First-principles data

PBEsol gives gallium-site lead in D03 Fe₃Ga (substituted fraction x = 1/8) a DOS near E_F (about ±0.4 eV) of 0.955 states/eV per atom, an electron spin polarization in an energy window around E_F of -27.32 % and a maximum local spin moment of 2.474 μB.